Computed values

When an O atom (bonded to 3 In and 1 Zn; 3.02 Å from the defect) at an O vacancy holding two H (charge +2; as one H on metal and a hydroxyl; the missing O was bonded to 2 In and 1 Ga; nearest metals Ga at 1.7 Å, In at 2.1 Å, Zn at 3.2 Å, In at 3.3 Å and Zn at 3.4 Å) in amorphous indium gallium zinc oxide with an atomic ratio of In:Ga:Zn = 5:1:6 is calculated with DFT (r2SCAN) (remark: not checked against measurements; a learned potential made the glass; without the cell's charged background, about 0.2 eV higher per unit of positive charge; with the core hole its sign may differ), the O 1s binding energy shift in the initial-state approximation, relative to the O mean in the pristine film is 0.28 eV and the defect-induced initial-state shift in the O 1s binding energy of the same atom is 0.04 eV.
When gaseous GaMe2(OCH2CF3)⁻ (doublet, anion of: dimethyl(2,2,2-trifluoroethoxo)gallium) is calculated with ωB97X-D3(BJ), the Hirshfeld spin pop. per CH3 ligand (max) is 0.11 and the Hirshfeld spin population on the 2,2,2-trifluoroethoxo ligand is 0.08.
We ran DFT (r2SCAN) on a-In-Ga-Zn-O (In:Ga:Zn = 4:2:3) containing an H_i defect (in the -1 charge state, where hydrogen bonds to zinc at 1.63 Å and indium at 1.92 and 2.40 Å and sits 2.30 Å from the nearest oxygen) (remark: a learned potential made the glass; this method's wavenumbers just missed their lab check) and found that its highest hydrogen mode frequency, harmonic is 1655 cm⁻¹ and its Q<sub>B</sub>(H) is -0.45 e.
When a Zn atom (neighbours O at 1.97, 2.00, 2.05 and 2.11 Å; nearest metal In at 2.98 Å; 1.86 Å from the defect) at an O vacancy (charge +2; the missing O was bonded to 1 In, 1 Ga and 2 Zn; nearest metals Zn at 1.9 Å, Ga at 2.4 Å, Zn at 2.5 Å, In at 2.6 Å and Ga at 3.4 Å) in amorphous InGaZnO4 is calculated with HSE06 on r2SCAN geometries (remark: such values missed their lab check; a learned potential made the glass; includes a lasting rearrangement of the glass), the zinc-67 quadrupolar coupling C_Q is -13.5 MHz and the quadrupole asymmetry parameter η is 0.46.
When the SiClN(C(CH<sub>3</sub>)(NCH<sub>3</sub>))(CH<sub>3</sub>) adsorbate on Si-terminated CoSi<sub>2</sub>(111) is calculated with optB88-vdW//rev-vdW-DF2 (remark: the same calculation in rev-vdW-DF2 missed its lab check), the formation energy relative to CH<sub>4</sub>(g), NH<sub>3</sub>(g), SiH<sub>4</sub>(g), HCl(g) and H<sub>2</sub>(g) is 1.26 eV.
We ran ωB97M-V//ωB97X-D3(BJ) on the gas-phase reaction SiH<sub>2</sub>I<sub>2</sub> + HCOOH → SiHI<sub>2</sub>OCHO + H<sub>2</sub> and found that its enthalpy of reaction at 298 K is -71.1 kJ mol⁻¹, its Gibbs free energy change for the reaction at 100 °C and 1 bar is -52.9 kJ mol⁻¹, its Gibbs free energy change for the reaction at 200 °C and 1 bar is -48.0 kJ mol⁻¹, its Gibbs free energy change for the reaction at 300 °C and 1 bar is -43.4 kJ mol⁻¹ and its Gibbs free energy change for the reaction at 400 °C and 1 bar is -39.0 kJ mol⁻¹.
We ran r2SCAN+rVV10 on MoCl5 adsorbed on a full inhibitor layer of acetylacetone (enol) (bound by Hacac + OH* → C5H7O2* + H2O; 3.1 per nm²), less one molecule per cell, on amorphous Ta2O5 with 4.7 OH per nm² (1.27 nm² cell) (remark: not checked against measurements; one patch of a glass that a learned potential made; the slab has a lower form) and found that its molecular adsorption energy (negative if bound) is -1.43 eV.
When the reaction Si2H5* + H* → SiH2* + SiH4(g) (elimination from an adsorbed fragment; the group's SiH3 leaves with the other site's H) at two neighbouring atoms of a step's edge (Si-Si2H5 and Si-H) on otherwise H-covered Si(001)-2×1 with unrebonded SB steps (4.73 nm² cell) is calculated with HSE06-D3(BJ)//r2SCAN+rVV10 (remark: not checked against measurements; includes a rearrangement after desorption), the energy required to desorb the gaseous product is -1.15 eV.
We ran r2SCAN+rVV10 on the reaction SnH4(g) → SnH3* + H* (dissociative adsorption) at the two atoms of one dimer (bare Ge and bare Ge) on otherwise hydrogen-terminated Ge(001) 2x1 surface (surface cell area 2.56 nm²) (remark: this method missed its lab check on barriers) and found that its energy barrier measured from the adsorbed state is 0.20 eV, its energy of the transition state above the separated reactants is -0.36 eV, its reverse activation barrier E<sub>a</sub>(rev) is 1.70 eV and its overall activation energy, largest rise from any state to a later one is 0.20 eV.
When the reaction CH* → C* + H* on Si-terminated Mo5Si3(110) is calculated with harmonic transition-state theory on rev-vdW-DF2 (remark: this method missed its lab check on barriers), the decadic logarithm of the forward rate coefficient in s⁻¹ at 200 °C is -2.2, the decadic logarithm of the forward rate coefficient in s⁻¹ at 300 °C is 0.5, the decadic logarithm of the forward rate coefficient in s⁻¹ at 400 °C is 2.3 and the log10(k<sub>rev</sub>/s⁻¹) at 300 °C, per site at unit coverages is 5.6.
When the reaction Ti(CH3)Cl3* + SiH3* → Ti(CH3)Cl2* + SiH3Cl* on Si-terminated C49-TiSi2(021) (axes a < c < b) is calculated with r2SCAN+rVV10//rev-vdW-DF2 (remark: this method puts whole depositions too far uphill; the surface itself rearranges), the reaction energy relative to isolated adsorbed species, without coadsorbate interactions is -0.16 eV.
When the reaction IrH(PF3)2* → Ir(PF3)2* + H* on Si-terminated IrSi(011) (axes b < a < c) is calculated with RPBE//rev-vdW-DF2, the transition-state energy relative to the adsorbed reactant is 0.44 eV.